Calculated properties

We ran PET-OMat-S (machine-learned potential) on Pb₃GeSi₆ (R3m, no. 160) and found that its frequency of the lowest Γ-point optical mode (negative values denote imaginary frequencies) is 26.61 cm^-1.
When Sc₃Cu₂Zn (P4/mmm, no. 123) (uniaxial ε_[110] = +1%, ε⊥ = 0) is calculated with DFT (r2SCAN), the frequency of the lowest Γ-point optical mode (negative values denote imaginary frequencies) is 101.0 cm^-1.
We ran hybrid DFT (HSE06) on Cd₅SSeTe₃ (R3m, no. 160) (-1.6% [0001] uniaxial strain) and found that its frequency of the lowest Γ-point optical mode (negative values denote imaginary frequencies) is 22.25 cm^-1.
We ran DFT-PBEsol on In2GaAl3Sb6 (P-4m2) and found that its frequency of the lowest Γ-point optical mode (negative values denote imaginary frequencies) is 34.32 cm^-1, its orientation-averaged phonon thermal conductivity at 300 K is 12.17 W/m-K, its lattice thermal conductivity perpendicular to the c axis at 300 K is 13.76 W/m-K, its κL along the c axis at 300 K is 9.000 W/m-K and its average κL at 300 K (isotopically pure) is 12.26 W/m-K.
When HfSn₂GeO₈ (Cmm2, no. 35) is calculated with MACE-MPA-0 (machine-learned potential), the frequency of the lowest Γ-point optical mode (negative values denote imaginary frequencies) is 106.7 cm^-1.
We ran PET-OMat-S (machine-learned potential) on NiPt₄Al₅ (P4/mmm, no. 123) and found that its frequency of the lowest Γ-point optical mode (negative values denote imaginary frequencies) is 41.47 cm^-1.
When LaNiAl3 (I-4m2) (on the lattice of LaNiGa3) is calculated with SevenNet-l3i5 (machine-learned potential), the frequency of the lowest Γ-point optical mode (negative values denote imaginary frequencies) is 66.65 cm^-1.
We ran SevenNet-0 (machine-learned potential) on Ta₃Cu₂ (I4/mmm, no. 139) and found that its frequency of the lowest Γ-point optical mode (negative values denote imaginary frequencies) is 69.52 cm^-1.
When ScAuO₂ (P6₃/mmc, no. 194) is calculated with r2SCAN+D3(BJ)-ATM, the frequency of the lowest Γ-point optical mode (negative values denote imaginary frequencies) is 44.64 cm^-1, the average high-frequency dielectric constant is 6.661, the zero-frequency electronic refractive index (directional average) is 2.581 and the double refraction (ne − no) is -0.275.
When VNi (Cmmm, no. 65) (using the VRh cell parameters) is calculated with hybrid DFT (HSE06), the frequency of the lowest Γ-point optical mode (negative values denote imaginary frequencies) is 54.29 cm^-1.
We ran rVV10 on Sn₂S₃Te (P3̄m1, no. 164) and found that its frequency of the lowest Γ-point optical mode (negative values denote imaginary frequencies) is 54.33 cm^-1.
We ran GFN1-xTB (tight binding) on SnBi₂Se₂Te₂ (R3m, no. 160) (ε_biax = -0.8% in the (0001) plane) and found that its frequency of the lowest Γ-point optical mode (negative values denote imaginary frequencies) is 31.00 cm^-1.
We ran hybrid DFT (HSE06) on In3GaN4 (P-43m) and found that its frequency of the lowest Γ-point optical mode (negative values denote imaginary frequencies) is 125.9 cm^-1.
When Na3SH (Pm-3m) is calculated with DFT-PBEsol (remark: doubtful), the frequency of the lowest Γ-point optical mode (negative values denote imaginary frequencies) is 123.6 cm^-1.
When chalcopyrite copper gallium diselenide (I4̄2d, no. 122) (+1.6% [100] uniaxial strain) is calculated with CHGNet 0.3.0+D3(BJ) (machine-learned potential), the frequency of the lowest Γ-point optical mode (negative values denote imaginary frequencies) is 51.40 cm^-1.
When BaNiO₃ (barium nickelate) (P6₃mc, no. 186) (-1.5% [112̄0] uniaxial strain) is calculated with DFT (r2SCAN) (remark: doubtful), the frequency of the lowest Γ-point optical mode (negative values denote imaginary frequencies) is 33.28 cm^-1, the average high-frequency dielectric constant is 5.596 and the zero-frequency electronic refractive index (directional average) is 2.365.